Simulation summary

* Al3InSb4 [P-43m, No. 215], O substituting for Sb, growth conditions most conducive to defect formation: r2SCAN+rVV10 with HSE06 band edges formation energy with the Fermi level at midgap 3.01 eV
* Y7LaO12 [C2/c, No. 15], Cl substituting for O, 8f position, fractional coordinates 0.13, 0.36, 0.03, synthesis conditions most favouring the defect: r2SCAN with HSE06 band edges formation energy with the Fermi level at midgap 0.58 eV